| compound | symmetry | case | method | remark | result |
|---|---|---|---|---|---|
| Ca2Ru2O7 | I41/amd | Pd substituting for Ru, 1 in 8 | HSE06 | doubtful: the cells may differ in a second way, such as a distortion that only some of them made, so their differences needn't come from the stated change | substitutional energy 1.61 eV |
| TiBr2 (titanium dibromide) | - | two-dimensional crystal | r²SCAN | - | ionization energy 4.50 eV |
| ScInO | R-3m | (10-11) surface, 5.9 Å film | r²SCAN | - | computed electronic band gap 0.00 eV |
| cubic MgRuCoGe | F-43m | neutral germanium-on-ruthenium antisite defect, 32-site supercell | HISS | - | average DOS within approximately ±0.4 eV of the Fermi level 0.216 states/eV per atom |
| hexagonal CaRh3Sn2 | P6mm | tantalum dopant on a calcium site, 1 in every 6 substituted | r²SCAN | - | substitutional energy 2.05 eV |
| Ga2AlB2As5 | Cm | (010) surface, 5.6 Å film | r²SCAN | - | CBM depth below vacuum 4.92 eV |
| monoclinic In3Ga3AlSb7 | Cm | neutral indium self-interstitial, 42-site supercell | r²SCAN | - | maximum change in position of a host atom 2.713 Å |
| trigonal ScIn2Ga3N6 | P3m1 | - | r²SCAN | - | formation energy per atom -0.59 eV/atom |
| hexagonal Ta4InC2As | P-6m2 | phosphorus dopant on an arsenic site, 1 in every 4 substituted | HSE06 | - | substitutional energy -0.68 eV |
| hexagonal SrCd6Ag4 | P-6m2 | - | HSE06 | - | computed electronic band gap 0.00 eV |
| hexagonal Ti5Ge3 | P63/mcm | gold dopant on a germanium site, 1 in every 12 substituted | PET-OMAD-S (machine-learned potential) | - | substitutional energy 1.41 eV |
| Ga3Al2P4Sb | Cm | (010) surface, 5.9 Å film | LDA | - | CBM depth below vacuum 5.09 eV |
| orthorhombic HfGaAlTl | F222 | - | BEEF-vdW | - | computed electronic band gap 0.00 eV |
| orthorhombic AgCu9 | Cmmm | - | PBEsol | - | bulk elastic modulus 161 GPa |
| rhombohedral MgZn3S2Se2 | R3m | neutral vacant sulfur site (next to 4 Zn), 32-atom host supercell, chemical potentials taken from the elemental phases | SevenNet-l3i5+D3(BJ) (machine-learned potential) | - | formation energy 4.07 eV |
| monoclinic TaSnPt2Se8 | Pm | neutral tantalum self-interstitial, 24-site supercell | HSE03 | - | average DOS within approximately ±0.4 eV of the Fermi level 0.246 states/eV per atom |